binary-encounter-Bethe (BEB) theory on G0W0 levels//ωB97X-D3(BJ) predicts that gaseous BiH2 (name: bismuth dihydride) (remark: not checked against measurements) has an electron-impact ionization rate coefficient (Maxwellian electrons, kT = 2 eV) of 5e-16 m³/s, an electron-impact ionization rate coefficient (Maxwellian electrons, kT = 3 eV) of 3.1e-15 m³/s, an electron-impact ionization rate coefficient (Maxwellian electrons, kT = 5 eV) of 1.6e-14 m³/s and an electron-impact ionization rate coefficient (Maxwellian electrons, kT = 10 eV) of 6.2e-14 m³/s.